Y₃Pd₃CdPb₂ in Amm2, no. 38 by r²SCAN => average DOS within approximately ±0.2 eV of the Fermi level 0.539 states/eV per atom
TiV2SSe5 in P3m1 by rev-vdW-DF2 => average volume per atom 19.8 Å^3/atom
TiRuSi in Pnma, no. 62, (001) biaxial strain, ε_∥ = -4.5%, ε_⊥ = 0 by HSE06 => E_strained − E_unstrained 85.41 meV per atom, mean in-plane stress σ_∥ (positive = tensile) -23.74 GPa
TiNbRu4Co2 in Pmm2 by SevenNet-0 (machine-learned potential) => lowest zone-centre optic mode frequency (negative when imaginary) 77.69 cm^-1